Calculated properties

When an O atom (neighbours Ga at 1.83 Å (which has 3 O), Ga at 1.87 Å (4 O), Zn at 2.12 Å (4 O); 2.51 Å from the defect) at an O vacancy holding one H (charge 0; as H on metal; the missing O was bonded to 1 In, 1 Ga and 2 Zn; nearest metals Zn at 2.0 Å, Zn at 2.0 Å, Ga at 2.5 Å, In at 2.6 Å and Ga at 3.3 Å) in amorphous InGaZnO4 is calculated with HSE06 on r2SCAN geometries (remark: not checked against measurements; a learned potential made the glass; this form is never the stable one in HSE06), the oxygen-17 isotropic hyperfine coupling (HFC) is -60.3 MHz, the principal value of A(¹⁷O) with the smallest magnitude is -43.6 MHz, the intermediate-magnitude principal value of the ¹⁷O hyperfine tensor is -44.3 MHz and the ¹⁷O hyperfine principal value (largest in magnitude) is -93.1 MHz.

We ran rev-vdW-DF2 on Al(N(CH3)2)(hfac) adsorbed on Al/Cu-terminated η2-CuAl(001) (axes b < c < a) (hfac: hexafluoroacetylacetonate) and found that its intra-adsorbate C–N bond length is 1.49 Å, its maximum Al–O bond distance in the adsorbate is 1.88 Å, its maximum O–C bond distance in the adsorbate is 1.47 Å, its r_max(C–C), adsorbate-internal bonds is 1.52 Å and its maximum C–F bond distance in the adsorbate is 1.37 Å.

We ran RPBE on tantalum at the coincidence-lattice interface between Cu(111) and the C-terminated (-1-1-1) face of cubic 3C-SiC (one impurity atom per 0.72 nm², near-coincidence match of 13:9 surface cells, in-plane rotation 13.9°, misfit accommodated by straining SiC -1.4% and -1.4%) (remark: the same calculation in r2SCAN missed its lab check; an idealized interface, with no sites tried inside the SiC) and found that its ΔW_sep per solute atom (Rice-Wang), solute on the Cu fracture surface, negative for embrittlement is 1.33 eV.

When a periodically ordered alloy containing 1 Cu_W per 16 W lattice sites in tungsten (Im-3m, No. 229) (W15Cu (Pm-3m), neutral cell, [100] uniaxial tension with lateral and shear stresses relaxed) is calculated with r²SCAN, the true stress in tension at 13.8% strain is 25.4 GPa, the true stress in tension at 15% strain is 25.3 GPa, the true stress in tension at 16.2% strain is 24.8 GPa and the true stress in tension at 17.5% strain is 23.8 GPa.

When the protonolysis reaction WO2(NH2)Cl(g) + NH3(g) → WO2(NH2)2(g) + HCl(g) is calculated with transition-state theory with Eckart tunneling on PW6B95-D3(BJ)//ωB97X-D3(BJ) (remark: the same calculation in ωB97M-V missed its lab check on rates), the log10 of the bimolecular rate constant in cm³/(molecule·s) at 100 °C (high-pressure limit) is -22.2, the log10 of the bimolecular rate constant in cm³/(molecule·s) at 200 °C (high-pressure limit) is -20.4, the log10 of the bimolecular rate constant in cm³/(molecule·s) at 300 °C (high-pressure limit) is -19.1 and the log10 of the bimolecular rate constant in cm³/(molecule·s) at 400 °C (high-pressure limit) is -18.2.

When the reaction Hf(CH3CN)* + CH3CN(g) → Hf(CH3CN)2* at a top Hf atom (originally bonded to 6 F; already out on the surface, 6.3 Å from its lattice site) on F-terminated m-HfO2(-111) (18.3 F nm⁻²) (1.31 nm² supercell with the surface rebuilt) is calculated with ωB97M-V//r2SCAN+rVV10 (remark: not checked against measurements; the surface has many rebuilt forms, and lower ones may exist; the surface is metastable, as it has a lower form), the reaction energy for uptake of the ligand is -1.63 eV.

When solid Ti2(iPr-amd)2Cl6 (crystalline molecular solid, P21/c symmetry, primitive-cell Z = 2) is calculated with rev-vdW-DF2, the D_calc is 1.506 g cm⁻³, the unique-axis lattice constant is 10.563 Å and the frequency of the lowest optical mode at the Γ point is 16 1/cm.

When gaseous W(CO)5(OH2) (name: aquapentacarbonyltungsten) is calculated with G0W0@ωB97X-D3(BJ)//ωB97X-D3(BJ) (remark: not checked against measurements), the ionisation energy of occupied level 1, counted from the highest, degenerate levels grouped is 7.5 eV, the ionisation energy of occupied level 2, counted from the highest, degenerate levels grouped is 7.9 eV, the ionisation energy of occupied level 3, counted from the highest, degenerate levels grouped is 13.6 eV, the ionisation energy of occupied level 4, counted from the highest, degenerate levels grouped is 13.8 eV, the ionisation energy of occupied level 5, counted from the highest, degenerate levels grouped is 14.6 eV and the ionisation energy of occupied level 6, counted from the highest, degenerate levels grouped is 15.4 eV.